Calculated properties

- a free-standing (001) film of 6 cation layers cut from polar orthorhombic (Pca21) Hf0.5Zr0.5O2, polar axis c, Hf and Zr in alternate planes, 1×2 cell, with 2 × (OH⁻ added on the positive face and H⁺ added on the negative face), doped with 1 Mg for Hf and 1 O vacancy per 53 Å² cell, dopants in the outermost cation layer at the polarization's negative face: LDA on r2SCAN+rVV10 geometries (remark: the same calculation in r2SCAN+rVV10 missed its lab check; includes a lasting rearrangement of the host; the doped film is only metastable with the dopants in the middle; includes a rearrangement of a face with the dopants in the middle) Mg dopant segregation energy from the center of the film (negative favors segregation) -1.349 eV per Mg
- W(110)-(2×1) with 0.5 ML of O in threefold hollow sites, surface W atom (bonded to 2 O and 10 W, and to O and Ru of the adsorbate; 1.0 Å below the adsorbate-free surface's top heavy atom; W-O 2.07 to 2.08 Å, W-W 2.66 to 3.57 Å, W-adsorbate O 2.15 Å, W-adsorbate Ru 2.54 Å) beside reacted RuO4 (split into O2Ru (on W) and 2 × O (on W)), coverage 0.88 × 10¹⁴ cm⁻²: r2SCAN ΔSCF on r2SCAN+rVV10 geometries (remark: its lab check passed, but had no case like this; other products may be lower) EB(W 4f7/2) (EF = 0, calibrated to one experimental line) 31.76 eV, XPS chemical shift of W 4f7/2 from the substrate component 0.37 eV, initial-state part of BE(W 4f7/2) − BE(substrate W 4f7/2) 0.42 eV, W 4f7/2 final-state shift vs. the substrate line -0.05 eV
- intermediate in the aqueous cleavage of the Ge-F bond of Ge(OH)3-F by HF2⁻, 3 further explicit waters, etchant at 1 mol/L, associative path; at this point: adduct: ωB97M-V/SMD//B3LYP-D4 Wiberg bond order between the central Ge and the leaving F 0.47, net atomic charge of the germanium centre from intrinsic atomic orbitals 1.80 e, leaving-fluorine IAO charge -0.62 e
- hydroxylated α-Al2O3(1-102), with 4.1 terminal OH and 4.1 bridging OH per nm², after adsorbing 1.6 HF per nm², reaction HF(g) → HF(surface, split or whole), in-plane supercell area: 1.22 nm2: RPBE//r2SCAN+rVV10 (remark: not checked against measurements; the starting surface has a lower form) mean reaction energy between zero coverage and this coverage -1.81 eV, mean ΔE_rxn from 0.8 nm⁻² up to this coverage -1.81 eV
- hexagonal La2O3, Zr–vacancy defect pair (ZrLa–VLa), global-minimum configuration found for each charge state: DD-r2SCAN (remark: not checked against measurements) Ω_rel for q = -2 with EF at the valence-band maximum 0.9 Å³, relaxation volume at charge -2, Fermi level at the bottom of the conduction band 0.0 Å³, dE_f/dε_∥ ((001) biaxial strain, tension positive, charge state -2, EF = E_VBM) -45 meV/%, strain sensitivity of the defect formation energy under [100] uniaxial tensile stress, signed minimum over orientations (q = -2, Fermi level at VBM) -15 meV/%, max ∂E_form/∂ε for [100] uniaxial stress, tension positive, maximum taken over orientations, charge state q = -2, εF = VBM 1 meV/%
- NbB2 (P6/mmm), Zn on B's site: RPBE on r2SCAN geometries (remark: not checked against measurements) heat of solution of zinc (references: bulk Zn and bulk B) 2.83 eV
- amorphous indium-gallium oxide (3:1 In:Ga), O atom (neighbours In at 2.07 Å (which has 5 O), In at 2.13 Å (6 O), In at 2.14 Å (5 O)), non-defective cell, melt-quench realization 8: DFT (r2SCAN) (remark: not checked against measurements; a learned potential made the glass) O 1s BE shift (initial state only) vs. mean O BE of the defect-free film -0.17 eV
- a Si vacancy with added 3 H near the interface of Si4O5N2 on Si(001), 3.4 Å into the Si from interface 1: DFT (r2SCAN) (remark: one site in one model; a nearby site is lower; a lower state of another sort isn't counted; not checked against measurements) binding energy (positive if bound) relative to 3 separate atoms of interstitial H 5.5 Å into the Si (Fermi level at the CBM of Si) 6.46 eV
- Ga2O3 in the amorphous phase, O atom (bonded to 3 Ga; 3.88 Å from the defect) at interstitial H (charge -1; as a hydroxyl; nearest metals Ga at 2.5 Å, Ga at 2.6 Å, Ga at 2.9 Å, Ga at 3.2 Å and Ga at 3.2 Å): DFT (r2SCAN) (remark: not checked against measurements; a learned potential made the glass; it may ionize in a larger cell; metals trap two of the electrons; without the cell's charged background, about 0.2 eV higher per unit of positive charge; with the core hole its sign may differ) O 1s BE shift (initial state only) vs. mean O BE of the defect-free film -0.07 eV, defect-induced initial-state shift in the O 1s binding energy of the same atom -0.01 eV
- Ru(cyclo[CH2CHCHCHCHCH]) adsorbate on O-covered Ru(10-15) at 13.3 O atoms per nm², periodic surface cell of 1.35 square nanometres: rev-vdW-DF2 (remark: this method missed its lab check on clean surfaces; the search may have missed a lower arrangement of the layer) formation energy referenced to solid Ru and gas-phase CH4 and H2 5.89 eV
- amorphous In-Ga-Zn oxide (In:Ga:Zn = 1:3:6), O atom (of a hydroxyl; neighbours Ga at 1.89 Å (which has 4 O), Zn at 2.10 Å (5 O), Zn at 2.21 Å (4 O); H at 0.977 Å; 0.98 Å from the defect) at interstitial H (charge +1; as a hydroxyl; nearest metals Zn at 2.3 Å, Ga at 2.5 Å, Ga at 2.6 Å, Zn at 2.7 Å and Ga at 3.1 Å): r2SCAN ΔSCF (remark: a learned potential made the glass; without the cell's charged background, about 0.2 eV higher per unit of positive charge) O 1s core-level shift (CLS) from the mean O binding energy in the pristine film 2.17 eV
- NiGe (Pnma), MnP-type structure, axes b < a < c, in shear on (101) along [010], other stresses relaxed: DFT (r2SCAN) (remark: the structure may change to another form before the highest stress) stiffness of the softest long-wavelength acoustic mode at a shear strain of 19.9% -0.2 GPa
- V_O with NH added near the interface between amorphous HfO2 and monolayer WS2, 1.1 angstroms inside the HfO2 (amorphous) from interface 1: HISS (remark: one site in one model; the defect moves or rebonds away from this site; a lower structure may be missing; not checked against measurements) passivation reaction energy (negative if exothermic) exchanging atoms with N2 molecules and H2 molecules (Fermi level at mid-gap of monolayer WS2) 1.13 eV, passivation reaction energy (negative if exothermic) from NH3, releasing H2 (Fermi level at mid-gap of monolayer WS2) 2.36 eV
- 2H-CdS (P6₃mc) doped with Ga at 6.25% of the Cd sites (1.2×10²¹ Ga per cm³), regular array of uncharged dopant atoms, r2SCAN+rVV10-optimized cell of the undoped host, spin-orbit effects omitted: DFT (r2SCAN) (remark: not checked against measurements) spectral weight of the band crossing EF after unfolding 70 %, proportion of the band's wavefunction weight on Ga sites at E = EF 19 %, projected weight of the undoped band on the atom to be replaced, at the Fermi surface 2.9 %
- α-cristobalite SiO2(101) with 4.9 single silanols per nm², band of the bend of OH bonded to Si (mixed with the Si-O stretch of OH bonded to Si; motion of the slab's own bonds; one mode per cell) at the reacting site before the step O-H* + BCl3 → O-BCl2* + HCl, 1.6 nm² cell: r2SCAN+rVV10 (remark: not checked against measurements) infrared intensity per cell for polarization perpendicular to the surface 2.2 km/mol
- N-for-C substitution in the near-interface region of SiO2 on polar-oriented 4H-SiC, distance from interface 1 3.9 Å, within 4H-SiC, (0001) Si-face in contact with SiO2: HISS (remark: one site in one model; one charge is only metastable; the same calculation in HSE06 missed its lab check) +1/0 trap level above the valence band edge of 4H-SiC 3.73 eV
- amorphous gallium-zinc oxide (1:1 Ga:Zn), O atom (bonded to 2 Ga and 1 Zn; 2.95 Å from the defect) at an O vacancy holding one H (charge +1; as H on metal; the missing O was bonded to 1 Ga and 2 Zn; nearest metals Ga at 1.7 Å, Zn at 2.0 Å, Zn at 2.2 Å, Zn at 2.9 Å and Zn at 3.8 Å): HSE06 on r2SCAN geometries (remark: such values missed their lab check; a learned potential made the glass) C_Q (e²qQ/h) of ¹⁷O 4.82 MHz
- amorphous In-Zn oxide (In:Zn = 5:1), O atom (bonded to 3 In and 1 Zn; 2.70 Å from the defect) at an O vacancy with one H 2.8 Å away (charge -1; as H on metal; the missing O was bonded to 3 In; the metals nearest to the vacant site are In at 1.5 Å, In at 1.9 Å, In at 2.3 Å, In at 2.8 Å and In at 3.4 Å): LAK on r2SCAN geometries (remark: such values missed their lab check; a learned potential made the glass; metals trap two of the electrons, and in HSE06 such forms are almost never as stable as charge +1) C_Q (e²qQ/h) of ¹⁷O -1.69 MHz
- Y- and F-doped o-HfO2 (Pca2₁), Y on 3.12% of cation sites and F on 1.56% of anion sites, fully relaxed, single Hf31YO63F SQS: DFT (PBEsol) mean static relative permittivity at constant strain 22.1, static relative permittivity εr along the long axis a at constant strain 19.7, low-frequency dielectric constant along [010], clamped cell 24.3, ε33^S (static, polar axis c) 22.3
- amorphous indium-gallium oxide (1:5 In:Ga), H atom (neighbours Ga at 1.63 Å (which has 3 O), In at 2.36 Å (5 O); nearest O at 2.60 and 2.65 Å) at an O vacancy holding one H (charge 0; as H on metal; the missing O was bonded to 1 In and 2 Ga; nearest metals Ga at 1.8 Å, Ga at 2.2 Å, In at 2.2 Å, Ga at 2.9 Å and Ga at 3.3 Å): DFT (r2SCAN) (remark: a learned potential made the glass; it may ionize in a larger cell; this form is never the stable one in HSE06) s contribution to the local spin moment in the PAW sphere 0.001 electrons
- gas-phase addition reaction of MoO2Cl2 with HF giving MoO(OH)Cl2F: PBE0-D3(BJ)//ωB97X-D3(BJ) (remark: not checked against measurements) enthalpic barrier at 298 K from infinitely separated reactants along the singlet reaction path 53.2 kJ mol⁻¹
- Ge(111), with one H on each top Ge atom, band of the bend of GeH bonded to three Ge (10 modes per cell) at the reacting site before the step Ge-H* + MoO2Cl2 → Ge-MoO2Cl* + HCl, 1.2 nm² cell: rev-vdW-DF2 (remark: not checked against measurements) infrared intensity per cell for polarization perpendicular to the surface 0.0 km/mol
- cubic Mo3Al (Pm-3n, #223), He trapped at a vacancy of Al: PBEsol on rescaled r2SCAN geometries (remark: not checked against measurements) log10 of the vacancy concentration per host atom required to trap 50% of the He at 100 °C -35.1, log10 of the vacancy concentration per host atom required to trap 50% of the He at 400 °C -19.6, log10 of the vacancy concentration per host atom required to trap 50% of the He at 800 °C -12.4
- scission of surface-bound CH2CCH into surface-bound CH2 and CHC on the Hf/N termination of HfN(100): optB88-vdW//rev-vdW-DF2 (remark: the same calculation in rev-vdW-DF2 missed its lab check) transition-state energy relative to the adsorbed reactant 1.24 eV
- 4H-SiC, Ag interstitial (Ag_i), 4H polytype, charge 0, spin 1/2, about Cs symmetry, nucleus: Si with 4 C at 1.85 to 1.91 Å and 1 Si at 2.44 Å, 2.44 Å from the atom with the most spin: hybrid DFT (HSE06) (remark: this charge is never the stable one; the isotropic part lacks core polarization) eigenvalue of A(²⁹Si) closest to zero -23.7 MHz, ²⁹Si A-tensor principal component of second-largest magnitude -23.8 MHz, ²⁹Si principal hyperfine coupling constant of largest magnitude -25.7 MHz
- cubic Ir (Fm-3m, #225), cleavage through a sheet of Ge on Ir sites in the (111) plane, Γ_Ge = 3.91 nm⁻² (1 per 4 primitive 2D cells), cell charge q = 0, cleavage between atomic planes spaced by 2.22 Å, pre-cleavage state with Ge in the host: DFT (r2SCAN) Bader charge on Ge 0.81 e, nearest Ge–Ir separation 2.72 Å, expansion perpendicular to the sheet 0.02 Å
- α-GaN, Li–Si defect pair (LiGa–SiGa), charge 0, spin 1/2, about Cs symmetry, nucleus: Ga with 4 N at 1.95 Å, 4.37 Å from the atom with the most spin, mean of 2 alike: PBEsol on HSE06 geometries ⁶⁹Ga quadrupolar coupling constant CQ 2.37 MHz, Voronoi spin population of the atom 0.001 electrons
- monoclinic HfO2 (P2_1/c, #14), Zr–Li defect pair (Zr_Hf–Li_i), in the q = +1 charge state: DFT (r2SCAN) (remark: such values missed their lab check) initial-state O 1s core-level binding energy shift relative to the pristine crystal for an atom 4.8 Å from the defect center 0.29 eV, initial-state O 1s core-level binding energy shift relative to the pristine crystal for an atom 5.1 Å from the defect center 0.33 eV
- the reaction Al(CH3CH(CH2)CH3)3* → Al(CH3CH(CH2)CH3)2* + CH3CH(CH2)CH3* on Al-terminated θ-CuAl2(001) precovered with 1.1 iPr-amd per nm², 1.83 nm² cell, iPr-amd: N,N'-diisopropylacetamidinate: harmonic transition-state theory on rev-vdW-DF2 (remark: this method missed its lab check on clean surfaces' barriers; the layer rearranges into a higher form than its reference, and a lower one may exist; the barrier may be far too high, as the top wasn't joined to the reactant; any barrier to entering the layer is left out; no saddle, as the path falls straight to the products; may be too fast, as any rise to the separated fragments isn't counted) decadic logarithm of the reactive sticking coefficient at 300 °C in the absence of blocking by the layer -6.5
- substitutional Ge_(1−x)Zn_x (Fd-3m, x = 3.12%, [Zn] = 1.4×10²¹ cm⁻³), neutral dopants in a periodic supercell, undoped r2SCAN lattice parameters, without SOC, CBM taken at L: HSE06 on r2SCAN geometries (remark: not checked against measurements) rigid-band EV − EF of the undoped host at the same hole density 0.726 eV, Fermi-level DOS of the undoped crystal in the rigid-band approximation (RBA) at the same hole density p 6.8e+21 per eV per cm³
- splitting of an adsorbed CN species into atomic C and atomic N, both adsorbed on Pt(111): rev-vdW-DF2 (remark: this method missed its lab check; the saddle has no imaginary mode on a rigid slab; a much lower path may exist) transition-state energy relative to the adsorbed reactant 1.56 eV
- amorphous gallium-zinc oxide (1:2 Ga:Zn), Zn atom (bonded to 4 O; to 3 O without the defect; 2.74 Å from the defect) at interstitial H (charge -1; as a hydroxyl; nearest metals Ga at 2.4 Å, Zn at 2.5 Å, Zn at 2.5 Å, Zn at 2.7 Å and Zn at 2.7 Å): LAK on r2SCAN geometries (remark: such values missed their lab check; a learned potential made the glass; metals trap two of the electrons, and in HSE06 such forms are almost never as stable as charge +1; includes a lasting rearrangement of the glass) ⁶⁷Zn quadrupole coupling constant (C_Q) 31.4 MHz